First-principles data

Compound, Symmetry, Theory, Calculated electronic band gap [eV]
Ba2CoRuO6, I4/mmm, DFT-HSE06, 1.63